With rMS-RPBEl, we obtain for rhombohedral Hf2NiAl3 intermetallic [R-3m, rhombohedral] a mean atomic volume of 16.2 Å^3/atom.
Calculations on Sc2MoGa5 [I4mm] with r²SCAN+rVV10 yield a mean atomic volume of 16.4 Å^3/atom.
With BEEF-vdW, we obtain for trigonal NbWSe3Te [P3m1, trigonal] a mean atomic volume of 24.0 Å^3/atom.
With r²SCAN, we obtain for GdGaO3 [R-3c] a mean atomic volume of 11.1 Å^3/atom.